Computed values

According to PBEsol, Al$_{5}$GaN$_{5}$As (P1, triclinic) ((001) in-plane biaxial strain of +2.4%) (remark: doubtful) has a directional harmonic mean hole mass ⟨1/m$_{h}$*⟩⁻¹ of 0.711 m_e. According to LAK, Pb$_{2}$Hg$_{2}$SeTe$_{3}$ (P$\bar{4}$m2, tetragonal) has a directional harmonic mean hole mass ⟨1/m$_{h}$*⟩⁻¹ of 0.481 m_e. At the rVV10 level, C$_{14}$H$_{6}$Br$_{2}$O$_{2}$ (P$\bar{1}$, triclinic) (8 GPa) (remark: doubtful) shows a directional harmonic mean hole mass ⟨1/m$_{h}$*⟩⁻¹ of 3.374 m_e. According to r2SCAN, Al$_{5}$B$_{2}$P$_{2}$As$_{5}$ (R3m, rhombohedral) ((0001) in-plane biaxial strain of +2%) has a directional harmonic mean hole mass ⟨1/m$_{h}$*⟩⁻¹ of 0.287 m_e, a strain energy E$_{s}$ of 8.749 meV atom⁻¹ and a ⟨σ$_{∥}$⟩ (tension positive) of 3.475 GPa. At the PBEsol level, orthorhombic lead chloride (sheared by +0.75% between the [010] and [100] axes) shows a directional harmonic mean hole mass ⟨1/m$_{h}$*⟩⁻¹ of 1.655 m_e, a strain energy E$_{s}$ of 0.100 meV atom⁻¹ and a shear stress τ of 0.166 GPa. Measurements on unstrained ZnS (wurtzite, P63mc) find a hole mass of 0.6 m_e. According to HSE06, 6H-zinc sulfide (uniaxial [11$\bar{2}$0] strain of -3%) has a directional harmonic mean hole mass ⟨1/m$_{h}$*⟩⁻¹ of 0.472 m_e. At the rev-vdW-DF2 level, GaAlSe$_{2}$ (P$\bar{6}$m2, hexagonal) ((0001) in-plane biaxial strain of -1%) shows a directional harmonic mean hole mass ⟨1/m$_{h}$*⟩⁻¹ of 0.321 m_e, a median energy of optical excitations of 4.696 eV, a strain energy E$_{s}$ of 1.888 meV atom⁻¹ and a ⟨σ$_{∥}$⟩ (tension positive) of -1.133 GPa. At the GLLB-SC level, PtSiS (Pca2$_{1}$, orthorhombic) shows a directional harmonic mean hole mass ⟨1/m$_{h}$*⟩⁻¹ of 0.403 m_e. At the PBEsol level, FrCsAu6Se4 (C2/m) ((010) plane strained biaxially by +2.4%) shows a directional harmonic mean hole mass ⟨1/m$_{h}$*⟩⁻¹ of 0.406 m_e, a strain energy E$_{s}$ of 1.898 meV atom⁻¹ and a ⟨σ$_{∥}$⟩ (tension positive) of 0.412 GPa. According to rVV10, C$_{2}$H$_{7}$N$_{3}$O$_{2}$ (P$\bar{1}$, triclinic) (1 GPa) (remark: doubtful: two programs disagree under rVV10) has a directional harmonic mean hole mass ⟨1/m$_{h}$*⟩⁻¹ of 3.326 m_e. At the GLLB-SC level, lead hafnate (Amm2, orthorhombic) shows a directional harmonic mean hole mass ⟨1/m$_{h}$*⟩⁻¹ of 0.674 m_e. At the optB88-vdW level, La$_{2}$YIn$_{3}$Te$_{6}$ (C2/m, monoclinic) shows a directional harmonic mean hole mass ⟨1/m$_{h}$*⟩⁻¹ of 0.222 m_e.